First-principles data

We ran DFT (r2SCAN) on YNb3(PO4)6 in R3, rhombohedral and found that its hole Frohlich coupling is 11.5 and its mean longitudinal polar phonon is 88 meV.
When La2AgCuO2Te2 in P-4m2 is calculated with DFT (r2SCAN), the hole Frohlich coupling is 1.52, the hole polaron binding is 49 meV, the hole polaron mass is 0.77 m_e and the mean longitudinal polar phonon is 32 meV.